Calculated properties

r2SCAN meta-GGA gives orthorhombic CaMgAu (space group Pnma, #62) a mean net atomic charge of Ca from Bader analysis of 1.37 e, a mean net atomic charge of Mg from Bader analysis of 1.35 e and a mean net atomic charge of Au from Bader analysis of -2.72 e.

r2SCAN meta-GGA predicts that Sc10Ge6C (space group P-31m) has a Drude plasma energy ħΩ_p of 1.85 eV, a root mean square (RMS) electron velocity on the Fermi surface of 2.14 ×10⁵ m/s, an electrical resistivity times electron MFP of 34.0 ×10⁻¹⁶ Ω m², a smallest intraband plasma frequency of 1.64 eV, a ħω_p (max) of 2.21 eV and a resistivity × MFP along the best axis of 23.0 ×10⁻¹⁶ Ω m².

r2SCAN meta-GGA predicts that tetragonal Ru5ZnSi4 (space group P4/mmm, #123) has an unscreened free-carrier plasma energy ħω_p of 5.33 eV, a lowest of the three principal unscreened plasma energies of 3.34 eV, an αs (opaque sample) of 45 %, a visible light transmission (VLT) through a 10 nm film of 40 % and a mean ε2 over 800–2500 nm (interband only, no Drude term) of 19.

r2SCAN+U gives monoclinic Ba6Co7F26 (space group Cm, #8) a number of 5p electrons per barium atom in filled states of 6.0, a normalized first moment of the occupied Ba 5p projected density of states about the VBM of -10.88 eV, a number of 3d electrons per cobalt atom in filled states of 7.1, a normalized first moment of the occupied Co 3d projected density of states about the VBM of -2.26 eV, a number of 2p electrons per fluorine atom in filled states of 5.8 and a normalized first moment of the occupied F 2p projected density of states about the VBM of -3.84 eV.